Task: estimate the rev-vdW-DF2 result for AlF adsorbed on Ir(111).
Answer: adsorption zero-point energy difference, adsorbed minus free state 0.05 eV, Bader charge on the adsorbate (net) 1.28 e, adsorption-induced work function change at a coverage of one adsorbate per 1.03 nm² 0.33 eV and highest harmonic vibrational frequency of the adsorbate 848 1/cm

Task: estimate the r2SCAN+rVV10 result for a C atom (in a molecule with no bond to the surface; bonded to H, N and C; one of 2 alike) of intact adsorbed pyridine on α-cristobalite SiO2(101) with OSiMe3 and OH coverages of 2.4 and 2.4 nm⁻² (θ = 0.61 nm⁻²) (remark: one of several forms of this termination).
Answer: C-H bond distance 1.08 Å, C-N bond distance 1.33 Å, C–C bond length 1.39 Å and perpendicular height above the outermost heavy atom of the adsorbate-free substrate -1.3 Å

Q: What does harmonic transition-state theory on RPBE//rev-vdW-DF2 give for the reaction MoH2(EtCp)2* + O* → MoH2(EtCp)* + cyclo[C(CH2CH3)(O)CHCHCHCH]* on Mo(110) (remark: the saddle is only one stage's, and another may be higher; the barrier may be too low, as DFT didn't follow the whole path; DFT didn't follow the whole path)?
A: The log10 of the forward rate constant in site⁻¹ s⁻¹ at 200 °C and unit coverages is -9.5, the log10 of the forward rate constant in site⁻¹ s⁻¹ at 300 °C and unit coverages is -5.7, the log10 of the forward rate constant in site⁻¹ s⁻¹ at 400 °C and unit coverages is -3.0 and the log10 kb (s⁻¹ per site, unit coverages) at 300 °C is 3.0.

Task: estimate the r2SCAN result for an O atom (bonded to 3 In and 1 Ga; 3.22 Å from the defect) at interstitial H (charge -1; as a hydroxyl; nearest metals In at 2.3 Å, Zn at 2.4 Å, In at 2.6 Å, In at 2.7 Å and In at 3.4 Å) in amorphous In-Ga-Zn oxide (In:Ga:Zn = 4:1:1) (remark: not checked against measurements; a learned potential made the glass; it may ionize in a larger cell; metals trap two of the electrons, and in HSE06 such forms are almost never as stable as charge +1; includes a lasting rearrangement of the glass; without the cell's charged background, about 0.2 eV higher per unit of positive charge; with the core hole its sign may differ).
Answer: ΔEB(O 1s, initial state) with respect to the pristine-film O average 0.18 eV and ΔEB(O 1s, initial state) with respect to the same site in the defect-free cell -0.46 eV

Task: estimate the RPBE//r2SCAN+rVV10 result for the reaction H2 → H* + H* (dissociative adsorption) on Ru(0001) with a 0.25 ML p(2×2) O overlayer in hcp hollow sites (surface supercell of 1.01 nm²) (remark: not checked against measurements).
Answer: adsorption energy before reaction, E(adsorbed) − E(separated) -0.25 eV, reaction energy with the separated reactants as the zero of energy, to the product -0.23 eV and reaction energy at the most stable site found, from separated reactants to product -0.37 eV

Task: estimate the RPBE result for off-center H on Ru's site in RuSi [Pm-3m] (remark: not checked against measurements).
Answer: relative formation energy of H (most stable site = 0) under extreme Ru-rich conditions, at which a native defect forms at no energy cost 1.30 eV, relative formation energy of H (most stable site = 0) under extreme Si-rich conditions, at which a native defect forms at no energy cost 0.00 eV and defect formation energy relative to the lowest-energy H site, with chemical potentials halfway between their extremes 0.05 eV

Q: What does RPBE ΔSCF on r2SCAN+rVV10 geometries give for a Br atom (bonded to 2 Ru of the surface) of adsorbed atomic Br on clean RuAl(110) slab (θ = 1.00 nm⁻²) (remark: not checked against measurements)?
A: The Br 3d5/2 core-level shift (CLS) from Br bound to H in gas-phase HBr after conversion to the vacuum scale by adding the adsorbate-free surface's work function is -3.81 eV.

Task: estimate the r2SCAN+rVV10 result for a free-standing brookite TiO2 nanosheet with (100) faces and 6 cation layers (top and bottom surfaces each with 1 NH3 added per 28 Å², Miller indices of the 9.2 × 5.4 × 5.1 Å cell) (remark: not checked against measurements).
Answer: surface excess stress parallel to the cell edge of length 5.12 Å (positive values indicate tension) -3.51 N/m, surface stress f⊥ (perpendicular to the 5.12 Å cell edge, positive for tension) -1.72 N/m and shear surface stress abs(f12) (axis 1 along the 5.12 Å lattice vector) 0.00 N/m